First-principles data

O-deficient site (V_O) with added H close to the a-HfO₂/a-SiO₂ interface (depth in a-HfO₂ = 1.2 Å, relative to interface 1) was studied in HSE (remark: one site in one model; shallow levels aren't counted; the passivant doesn't stay bonded at the defect; includes a wider rearrangement of the stack; its rebonding leaves an atom further out short of a bond; its depth differs with its charge), where its thermodynamically stable charge state with EF at the valence band maximum of amorphous HfO₂ equals 3 e and its stable charge state at the CBM of amorphous HfO₂ equals -1 e.